orthorhombic Au2 Cu2 Li1 Zr1 (space group Imm2); GGA-PBEsol (remark: doubtful: the cell and its end members may not have kept one structure); ΔH_mix relative to LiZrCu4 (F-43m) and LiZrAu4 (F-43m) -75.50 meV per atom